formula & space group & system & method & remark & calculated direct band gap [eV] \\
\hline
SiGe & Imm2, no. 44 & -1% (001) biaxial strain & PBE & doubtful: the gap is so narrow that the bands may be crossed or inverted & 0.067 \\
Al$_{5}$P$_{2}$As$_{3}$ & I$\bar{4}$m2, no. 119 & -2% uniaxial deformation along [100] & PBEsol & - & 1.356 \\